## NiCl2(s) [R-3m], etch reaction NiCl2(s) + 2 C2H6(g) → Ni(C2H5)2(g) + 2 HCl(g)
rev-vdW-DF2//r2SCAN+rVV10 results
remark: only r2SCAN+rVV10 has a lab check's verdict
energy change of the overall reaction per etched atom: 4.41 eV

## chlorinated m-HfO2(-111) with 9.2 Cl/nm², reaction Hf* + 4 Cl* + Htfac(g) → Hf vacancy + HfCl3(tfac)(g) + HCl(g) (tfac = trifluoroacetylacetonate) at a top Hf atom (originally bonded to 4 O and 3 Cl), surface unit cell of 1.31 nm²
ωB97M-V//r2SCAN+rVV10 results
remark: r2SCAN+rVV10 missed its lab check on which materials etch; includes the strain of a crowded layer; may include a rearrangement of the surface
energy change of the overall reaction per etched atom: 1.38 eV